{"compound": "Ga1 Mn2 N1 Ta3", "space_group": "Fd-3m, No. 227", "method": "DFT-r2SCAN", "formation enthalpy [eV atom⁻¹]": -0.6}
{"compound": "ferberite (ferrous tungstate)", "system": "gap: HSE06, wavelength: 589, thickness: 500", "method": "an independent-particle absorption spectrum (r2SCAN+U, shifted to HSE06's gap)", "calculated offset of the absorption edge above Eg [eV]": 0.24, "n(589 nm)": 2.46, "birefringence (λ = 589 nm)": 0.202, "experiment": "refractive index = 2.4 (ferberite, at 671 nm)"}
{"compound": "Ca2Si (dicalcium silicide)", "space_group": "Fm-3m, No. 225", "method": "the RPA on two polymorphs (on r2SCAN's orbitals)", "RPA total-energy difference with respect to the other phase (positive if this one is higher) [meV/atom]": -7}
{"compound": "Ca2 F12 Li2 Nd1 Y1", "space_group": "P3, No. 143", "method": "r2SCAN0", "cell volume per atom [A^3/atom]": 12}
{"compound": "As1 Mg2 N3", "space_group": "Cmc21, No. 36", "method": "G0W0 from r2SCAN", "minimum over k of Ec(k) − Ev(k) in r2SCAN-based G0W0 [eV]": 4.84, "G₀W₀/r²SCAN gap difference Eg(direct) − Eg(fundamental) [eV]": 0.12}
{"compound": "Ag1 Ba1 Ta1", "space_group": "Cmmm, No. 65", "method": "DFT-r2SCAN", "total magnetic moment per atom [μB/atom]": 0.0}
{"compound": "Mn1 O4 Si1", "space_group": "I41md, No. 109", "method": "DFT-r2SCAN", "B0 [GPa]": 279}
{"compound": "Mn3 Sn1 Ti1 V1", "space_group": "P3m1, No. 156", "method": "DFT-PBEsol", "calculated bandgap energy [eV]": 0.0}
{"compound": "Rb2HgP", "space_group": "R-3m", "method": "r2SCAN+rVV10", "cell volume per atom [A^3/atom]": 35}
{"compound": "Co1 Ni2 P1 Zr1", "space_group": "Pmmn, No. 59", "method": "r2SCAN+rVV10", "remark": "the magnetic order is undecided", "maximum magnetic moment on an individual atom [Bohr magnetons]": 2.07, "μ_0M_s [T]": 0.45, "abs((N_↑ − N_↓)/(N_↑ + N_↓)) at EF [%]": 30, "energy advantage of parallel spin alignment over the best alternative arrangement [meV per magnetic atom]": 0.0}
{"compound": "Mn3 Nb2 Si1", "space_group": "P63/mmc, No. 194", "system": "(21-30) face", "method": "DFT-r2SCAN", "surface energy γ [J/m2]": 2.3}
{"compound": "Co5 Fe3 Ge3 Ni1", "space_group": "P3m1, No. 156", "method": "DFT-r2SCAN", "formation enthalpy [eV atom⁻¹]": -0.2}
{"compound": "P3 Re2 Ru1 Zn2", "space_group": "Pm, No. 6", "method": "r2SCAN+rVV10", "formation enthalpy [eV atom⁻¹]": -0.3}
{"compound": "Co2 Mg3", "space_group": "P4132, No. 213", "system": "(310) face", "method": "DFT-r2SCAN", "surface energy γ [J/m2]": 1.1}
{"compound": "Ni2InGaO5", "space_group": "P-1", "method": "r2SCAN+U", "maximum magnetic moment on an individual atom [Bohr magnetons]": 1.71, "μ_0M_s [T]": 0.12, "energy advantage of parallel spin alignment over the best alternative arrangement [meV per magnetic atom]": -26}
{"compound": "C2 Nb7", "space_group": "C2/m, No. 12", "method": "DFT-r2SCAN", "total magnetic moment per atom [μB/atom]": 0.0}
{"compound": "Al2 Fe6 Nb1 Sc3", "space_group": "P3m1, No. 156", "system": "double counting: fixed, bands: pbesol, kelvin: 600", "method": "PBEsol+DMFT at 600 K with a fixed double counting", "smaller of the magnetic-ion shares of the valence and conduction band edge states in DMFT, taken as 0 when no gap exists or a wide band sets it [%]": 0.00}
{"compound": "Au1 Ga1 In2 O5", "space_group": "P-6m2, No. 187", "method": "DFT-r2SCAN", "formation enthalpy [eV atom⁻¹]": -1.6}
{"compound": "Fe1 Y2", "space_group": "Pnma, No. 62", "method": "DFT-r2SCAN", "formation enthalpy [eV atom⁻¹]": 0.2}
{"compound": "Co1 Fe2 Pt1", "space_group": "P4/mmm, No. 123", "method": "DFT-r2SCAN", "ρ_calc [g/cm³]": 11.96, "formation energy ΔEcp relative to the most competing phases [meV/atom]": 62, "cohesion energy [eV atom⁻¹]": 5.15, "electronic density of states at the Fermi level N(EF) [per eV per atom]": 0.46}
{"compound": "C2 Ga1 Mo3", "space_group": "P-6m2, No. 187", "system": "spin-restricted", "method": "DFT-r2SCAN", "cell volume per atom [A^3/atom]": 12}
{"compound": "HfV3Al12", "space_group": "P42/mnm", "method": "DFT-r2SCAN", "B0 [GPa]": 125}
{"compound": "Cr2 Se5 Zr1", "space_group": "Cmc21, No. 36", "method": "r2SCAN+rVV10", "cell volume per atom [A^3/atom]": 22}
{"compound": "Ge2 Hf2 Sc1 Ti1", "space_group": "P-4m2, No. 115", "method": "DFT-r2SCAN", "shear modulus [GPa]": 77, "Young's modulus of elasticity [GPa]": 191}